First-principles data

## Nb0.73Al0.21Ti0.06O2.26 glass
r2SCAN+rVV10 results
remark: a learned potential made the glass
mass density: 4.146 g/cc
Young's modulus: 79.2 GPa
avg. CN of cations: 5.33
average bond distance: 1.929 Å
E_form: -2.92 eV per atom

## Hf0.63Zr0.27Y0.1O1.95 glass
r2SCAN+rVV10 results
remark: a learned potential made the glass
mass density: 7.976 g/cc
Young's modulus: 146 GPa
avg. CN of cations: 6.49
average bond distance: 2.138 Å
E_form: -3.72 eV per atom

## Hf0.51Ba0.28Ti0.21O1.72 glass
r2SCAN+rVV10 results
remark: a learned potential made the glass
mass density: 6.874 g/cc
Young's modulus: 83.6 GPa
avg. CN of cations: 6.36
average bond distance: 2.307 Å
E_form: -3.55 eV per atom

## Ge0.05Si0.23Te0.72 glass
r2SCAN with HSE06's shift results
remark: a learned potential made the glass; this method failed a lab check: Tauc gap, between like materials
calculated Tauc-plot optical bandgap: 0.999 eV

## SiYBOxNy glass (Si:Y:B = 52:28:20, O:N = 52:48)
r2SCAN+rVV10 results
remark: a learned potential made the glass
mass density: 3.468 g/cc
Young's modulus: 116 GPa
avg. CN of cations: 4.42
average bond distance: 1.929 Å
E_form: -2.21 eV per atom

## La0.87Al0.13O1.5 glass
r²SCAN results
remark: a learned potential made the glass
DC dielectric constant: 24.3

## Zn0.4Ga0.27Al0.17Sn0.16O1.38 glass
r2SCAN with HSE06's shift results
remark: a learned potential made the glass
n (λ = 633 nm): 1.905

## Sn0.55Zn0.19Si0.18Al0.08O1.77 glass
r²SCAN results
remark: a learned potential made the glass
DC dielectric constant: 11.4

## Ge0.35Si0.16Te0.49 glass
r2SCAN with HSE06's shift results
remark: a learned potential made the glass; this method failed a lab check: Tauc gap, between like materials
calculated Tauc-plot optical bandgap: 0.512 eV

## Hf0.45La0.39Zr0.16O1.805 glass
r2SCAN+rVV10 results
remark: a learned potential made the glass
mass density: 7.449 g/cc
Young's modulus: 118 GPa
avg. CN of cations: 6.54
average bond distance: 2.273 Å
E_form: -3.75 eV per atom

## amorphous Fe81B13Y6
r²SCAN results
remark: a learned potential made the glass
mass density: 7.082 g/cc
mean coordination: 12.1
average bond distance: 2.569 Å
E_form: 0.0586 eV per atom

## non-crystalline Co0.74Sc0.13Ge0.13
r²SCAN results
remark: a learned potential made the glass
mass density: 7.673 g/cc
mean coordination: 12.4
average bond distance: 2.619 Å
E_form: -0.0626 eV per atom